crystal & theory & remark & hop frequency per pathway for crossing the descending step at 25 °C [s⁻¹] & hop frequency per pathway for crossing the descending step at 100 °C [s⁻¹] & hop frequency per pathway for crossing the descending step at 250 °C [s⁻¹] & hop frequency per pathway for crossing the descending step at 400 °C [s⁻¹] \\
\hline
single tantalum adatom at the B-type step edge, with its triangular microfacet, on rhenium (0001) & transition-state theory on RPBE with r2SCAN+rVV10's prefactor & the same calculation in r2SCAN+rVV10 missed its lab check on barriers & 1.5e-13 & 1.7e-08 & 0.010 & 16 \\
single Nb adatom at a type-A step edge (square microfacet) of Ru(0001) & transition-state theory on RPBE with PBEsol's prefactor & the same calculation in r2SCAN+rVV10 missed its lab check on barriers & 0.0097 & 7.4 & 14000 & 960000 \\
a single Ta adatom at an A step (with a square microfacet) of Ni(111) & transition-state theory on RPBE & the same calculation in r2SCAN+rVV10 missed its lab check on barriers; the adatom is metastable, as it's lower once it enters or rearranges the surface & 1.3e-11 & 6.2e-07 & 0.13 & 120 \\
Al monomer at a close-packed step on Au(100) & transition-state theory on RPBE with r2SCAN+rVV10's prefactor & the same calculation in r2SCAN+rVV10 missed its lab check on barriers; a lower route may have been missed; a lower site may have been missed & 0.00031 & 0.61 & 3500 & 420000 \\
a single Zr adatom at a B step (with a triangular microfacet) of Cu(111) & transition-state theory on PBEsol with r2SCAN+rVV10's prefactor & the same calculation in r2SCAN+rVV10 missed its lab check on barriers; the adatom is metastable, as it's lower once it enters or rearranges the surface & 5.2e-08 & 0.00043 & 12 & 3600 \\